DFT results

With r2SCAN, we obtain for Sc3GeS2 (Immm, #71) an E_form of -1.79 eV/atom.
Calculations on Nb3V3Mo6Si4 (P1, #1) with HSE06 yield an E_form of -0.49 eV/atom.
With r2SCAN, we obtain for SrAgZn2In (Imm2, #44) an E_form of -0.27 eV/atom.
With PBEsol, we obtain for Sr2AlPbBi4 (Pmma, #51) an E_form of -0.40 eV/atom.
Calculations on Ti2Co (I4/mmm, #139) with LDA (remark: doubtful: it includes the strain energy of another functional's geometry) yield an E_form of -0.32 eV/atom.
Calculations on Ti2CuAl4 (R3m, #160) with r2SCAN yield an E_form of -0.11 eV/atom.
With LDA, we obtain for Sc2Cu2Sn (P4/mbm, #127) (remark: doubtful: it includes the strain energy of another functional's geometry) an E_form of -0.46 eV/atom.
With WC, we obtain for ordered Cd0.5Zn0.5S0.75Te0.25 (R3m, #160) (remark: doubtful: it includes the strain energy of another functional's geometry) an E_form of -0.52 eV/atom.
With r2SCAN, we obtain for Ga5Al3N7P (P3m1, #156) an E_form of -0.83 eV/atom.
With PBEsol, we obtain for Nb3Si2 (P4/mbm, #127) an E_form of -0.71 eV/atom.
Calculations on a two-dimensional crystal of Nb3Se2 (I4/mmm, #139) (1-layer-thick film) with HSE06+D3(BJ) (remark: doubtful: it includes the strain energy of another functional's geometry) yield an E_form of -0.56 eV/atom.
Calculations on ordered TaMo0.75W0.25N (I4mm, #107) with WC (remark: doubtful: it includes the strain energy of another functional's geometry) yield an E_form of -1.02 eV/atom.
Calculations on SnBiSe3 (P2_1/m, #11) with HSE06 (remark: doubtful: it includes the strain energy of another functional's geometry) yield an E_form of -0.32 eV/atom.
With SCAN, we obtain for ScLaSe3 (P2_1/m, #11) (remark: doubtful: it includes the strain energy of another functional's geometry) an E_form of -2.05 eV/atom.
With r2SCAN+D3(BJ)-ATM, we obtain for a two-dimensional crystal of Li2TeCl6 (P-31m, #162) (1-layer-thick film) an E_form of -1.33 eV/atom.
Calculations on PdSe2 (Pa-3) with PBEsol yield an E_form of -0.30 eV/atom.
With r2SCAN+rVV10, we obtain for CaZn2GaAl (Imm2) (remark: doubtful: it includes the strain energy of another functional's geometry) an E_form of -0.38 eV/atom.
With r2SCAN, we obtain for Ta2Co3Ni3Al4 (I4/mmm, #139) an E_form of -0.45 eV/atom.
With SevenNet-l3i5 (machine-learned potential), we obtain for Co21Ni2Pt (Immm, #71) an E_form of -0.01 eV/atom.
Calculations on Ta2ReS5Se (Cm, #8) with r2SCAN+rVV10 (remark: doubtful: it includes the strain energy of another functional's geometry) yield an E_form of -1.09 eV/atom.
With rev-vdW-DF2, we obtain for TaNb2WS2O6 (Cm, #8) an E_form of -2.04 eV/atom.
With rVV10, we obtain for Na2PdCl6 (R-3) an E_form of -1.24 eV/atom.
With LDA, we obtain for La6ZnIn (I4/mmm, #139) (remark: doubtful: it includes the strain energy of another functional's geometry) an E_form of -0.17 eV/atom.
Calculations on Ag2AuSn (Cmcm, #63) with SG4 (remark: doubtful: it includes the strain energy of another functional's geometry) yield an E_form of -0.04 eV/atom.
Calculations on HfSnS4 (P2_1/m, #11) with SevenNet-0+D3(BJ) (machine-learned potential) yield an E_form of -1.12 eV/atom.
With HSE06, we obtain for LaNiGeN (P4/nmm) (remark: doubtful: it includes the strain energy of another functional's geometry) an E_form of -0.90 eV/atom.
Calculations on Y3Sn4 (Cmcm, #63) with PET-MAD-S 1.6 (machine-learned potential) yield an E_form of -0.76 eV/atom.
With r2SCAN, we obtain for ordered PbSe0.625S0.125Te0.25 (F222, #22) an E_form of -0.62 eV/atom.
With SevenNet-0 (machine-learned potential), we obtain for Ag2IrBr6 (R-3, #148) (remark: doubtful: it includes the strain energy of another functional's geometry) an E_form of -0.41 eV/atom.
Calculations on MnFe2Ni3 (C2/m) with r2SCAN yield an E_form of 0.00 eV/atom.
Calculations on Ta3GaN (Cmcm, #63) with r2SCAN-L yield an E_form of -0.66 eV/atom.
With HSE06, we obtain for Mg3Ga (Cmcm, #63) (remark: doubtful: it includes the strain energy of another functional's geometry) an E_form of -0.11 eV/atom.